Calculated properties

r²SCAN+rVV10 predicts that adsorbed Au cluster of size n = 5 on Pt(111) (lowest heaped or upright form) (remark: the program warned about an electronic state) has a r_min(Au-Au) within the cluster of 2.72 Å, a d_min(Pt_surf) of 2.67 Å, a net atomic charge summed over the cluster, Bader method of 0.04 e, a ms of the cluster (Hirshfeld, net) of 0.0 μ_B and a binding energy of the cluster to the surface, relative to the free cluster in the same frozen geometry (positive if bound) of 9.56 eV.
r²SCAN+rVV10 predicts that supported Au_3 cluster on bare β-phase Si3N4(0001) (lowest flat-lying form) (remark: the surface is metastable, as it has a lower form; the flat form isn't level) has a r_min(Au-Au) within the cluster of 2.67 Å, a d_min(N_surf) of 2.11 Å, a net atomic charge summed over the cluster, Bader method of -0.67 e, a ms of the cluster (Hirshfeld, net) of 0.5 μ_B and a binding energy of the cluster to the surface, relative to the free cluster in the same frozen geometry (positive if bound) of 6.65 eV.
r²SCAN+rVV10 gives adsorbed Au cluster of size n = 6 on Ir(111) (lowest heaped or upright form) a r_min(Au-Au) within the cluster of 2.65 Å, a d_min(Ir_surf) of 2.66 Å, a net atomic charge summed over the cluster, Bader method of -0.41 e, a ms of the cluster (Hirshfeld, net) of 0.0 μ_B and a binding energy of the cluster to the surface, relative to the free cluster in the same frozen geometry (positive if bound) of 10.58 eV.
r²SCAN+rVV10 gives a 3-atom Au cluster on monolayer MoS2 (lowest heaped or upright form) a r_min(Au-Au) within the cluster of 2.58 Å, a d_min(S_surf) of 2.30 Å, a net atomic charge summed over the cluster, Bader method of 0.05 e, a ms of the cluster (Hirshfeld, net) of 0.5 μ_B and a binding energy of the cluster to the surface, relative to the free cluster in the same frozen geometry (positive if bound) of 2.32 eV.
r²SCAN+rVV10 predicts that a 6-atom gold cluster supported on hydroxylated α-Al2O3(0001) bearing 15.3 bridging OH per square nanometre (lowest flat-lying form) (remark: the flat form isn't level) has a r_min(Au-Au) within the cluster of 2.60 Å, a d_min(O_surf) of 2.23 Å, a net atomic charge summed over the cluster, Bader method of -0.08 e, a ms of the cluster (Hirshfeld, net) of 0.0 μ_B and a binding energy of the cluster to the surface, relative to the free cluster in the same frozen geometry (positive if bound) of 2.07 eV.
DFT (PBEsol) predicts that a 3-atom gold cluster adsorbed on θ-TaN(0001) whose next N sites are all filled by NH (lowest heaped or upright form) (remark: an idealized termination) has a r_min(Au-Au) within the cluster of 2.56 Å, a d_min(N_surf) of 2.10 Å, a net atomic charge summed over the cluster, Bader method of -0.19 e, a ms of the cluster (Hirshfeld, net) of 0.0 μ_B and a binding energy of the cluster to the surface, relative to the free cluster in the same frozen geometry (positive if bound) of 1.79 eV.
r²SCAN+rVV10 predicts that a 4-atom gold nucleus on the clean GaAs(110) surface (lowest flat-lying form) (remark: the flat form isn't level) has a r_min(Au-Au) within the cluster of 2.62 Å, a d_min(As_surf) of 2.36 Å, a net atomic charge summed over the cluster, Bader method of -0.68 e, a ms of the cluster (Hirshfeld, net) of 0.0 μ_B and a binding energy of the cluster to the surface, relative to the free cluster in the same frozen geometry (positive if bound) of 5.59 eV.
r²SCAN+rVV10 predicts that a 4-atom gold nucleus on the clean GaN(10-10) surface (lowest heaped or upright form) has a r_min(Au-Au) within the cluster of 2.54 Å, a d_min(N_surf) of 2.07 Å, a net atomic charge summed over the cluster, Bader method of -0.28 e, a ms of the cluster (Hirshfeld, net) of 0.0 μ_B and a binding energy of the cluster to the surface, relative to the free cluster in the same frozen geometry (positive if bound) of 5.49 eV.